Calculated properties

We ran transition-state theory on rev-vdW-DF2//r2SCAN+rVV10 on the reaction O-Sb(NMe2)2* + H2O + H2O → O-Sb(NMe2)(OH)* + HNMe2 + H2O (co-reactant's ligand exchange; following O-H* + Sb(NMe2)3 → O-Sb(NMe2)2* + HNMe2; the grafted Sb is bonded to one O of the surface) on α-cristobalite SiO2(101) with 4.9 single Si-OH groups per nm² (1.63 nm² cell) (remark: r2SCAN+rVV10 missed its lab check on barriers; the products lie above the transition state) and found that its log10 of the rate constant in s⁻¹ from the adsorbed state at 100 °C is 8.2, its log10 of the rate constant in s⁻¹ from the adsorbed state at 200 °C is 8.9, its log10 of the rate constant in s⁻¹ from the adsorbed state at 300 °C is 9.3 and its log10 of the rate constant in s⁻¹ from the adsorbed state at 400 °C is 9.6.